First-principles data

Within PBE, PbSrHfSnO6 (space group Pmmm) (at 3 GPa) (remark: doubtful) is found to have an electron effective mass of 0.52 m_0.

Within PBEsol, monoclinic CoNi<sub>4</sub>Si<sub>10</sub> (space group No. 12) ((001) biaxial strain, ε<sub>∥</sub> = +1%, ε<sub>⊥</sub> = 0) is found to have an average DOS within approximately ±0.4 eV of the Fermi level of 0.231 states/eV per atom, an E(ε) − E(0) of 2.725 meV per atom and an average in-plane normal stress (+ tensile, − compressive) of 3.525 GPa.

rhombohedral ordered Sc<sub>0.5</sub>Al<sub>0.5</sub>N (space group No. 166) (+1% strain applied along the [11-20] axis) was studied in HSE06, where its computed smallest direct gap equals 3.881 eV.

Pb2HfTiO6 (space group P4mm) was studied in SevenNet-l3i5 (machine-learned potential), where its formation energy equals -2.44 eV atom⁻¹.